At the DFT-r2SCAN level, interstitial Cl in AuAl2 (Fm-3m) (having pushed one Au off its site) shows a ΔV_rel, 192-site supercell of 27.3 Å3, a shortest defect–Al distance of 2.56 Å and a net atomic charge of the Cl defect atom from Bader analysis of -1.07 e.

According to DFT-r2SCAN, Reᵢ diffusion in TiTaN₂ (I4₁/amd) (alloy with an ordered atomic arrangement) has a QB(Re, TS) from Bader charge analysis of 0.16 e, a local magnetic moment on Re in the transition state of 0 Bohr magnetons, a relaxation volume ΔV_rel at the transition state of 24.6 Å3, a closest Re-N contact in the saddle-point configuration of 1.95 Å, a closest Re-Ti contact in the saddle-point configuration of 2.11 Å and a closest Re-Ta contact in the saddle-point configuration of 2.46 Å.

According to r²SCAN+rVV10, the reaction Si(HCOO)4* + 4 H* (on O) → Si vacancy holding 4 H + Si(HCOO)4(g) at a top Si atom (originally bonded to 4 O) on amorphous SiO₂ (1.4 free OH per nm²) (1.45 nm² surface cell) (remark: not checked against measurements; a state may be metastable; another Si also takes a fifth neighbour, which the equation doesn't show; one patch of a glass that a learned potential made; the site is in a strained three-membered ring; the surface is metastable, as it has a lower form) has a desorption energy (E_des) of the etch product of 2.25 eV.

According to HSE06 ΔSCF on r²SCAN geometries, an O atom (neighbours Ga at 1.80 Å (which has 4 O), Ga at 1.82 Å (4 O), Zn at 1.97 Å (5 O)) in amorphous GaZnO_x (Ga/Zn = 5/1) (quenched, defect-free, sample ID 7) (remark: not checked against measurements; a learned potential made the glass) has an O 1s core-level shift (CLS) from the mean O binding energy in the pristine film of -0.35 eV.